- KScSe2 [P-3m1], (11-20) surface, 13.7 Å film: N12-SX ionization potential 4.76 eV
- IrAuSn4 [P4/mmm, #123]: r2SCAN electronic DOS in a window of about ±0.2 eV centered on the Fermi energy 0.338 states/eV per atom